First-principles data

[HSE] SnGe3S5Se3, two-dimensional structure (remark: doubtful): EA = 5.3 eV
[HSE06@PBE] thortveitite-type Cd2As2O7(110) [C2/m], 16.4 Å slab: EA = 5.0 eV
[r²SCAN] indium gallium phosphide (In2Ga3P5) [Cm], (010)-oriented surface, 8.0 Å slab: EA = 4.0 eV
[PBE0@PBE] cadmium zinc telluride (CdZnTe2) [R3m], (11-20)-oriented surface, 6.6 Å slab: EA = 3.1 eV